Li3BeTeBr3 [P3m1] by r²SCAN → theoretical density 3.39 g cm⁻³, formation energy with respect to competing phases 39 meV per atom, cohesive energy (E_coh) 3.23 eV per atom
Cs2Te2 [Pbam, no. 55] by HSE → calculated direct gap Eg^dir 1.92 eV